DFT results

Measurements on Mg2Si (Fm-3m) find a = 6.359 Å (cubic, powder, mechanically alloyed). With PBEsol, we obtain for cubic Mg2Si a length of lattice vector a of 6.327 angstrom.